Simulation summary

[r2SCAN+rVV10, Reuss's bound at 300 K] BiAs (R3m): Reuss bulk modulus at 300 K from dispersion-corrected r2SCAN = 37.0 GPa
[r2SCAN+rVV10, Reuss's bound at 300 K] ZnAlPS (Pmm2): Reuss bulk modulus at 300 K from dispersion-corrected r2SCAN = 80.2 GPa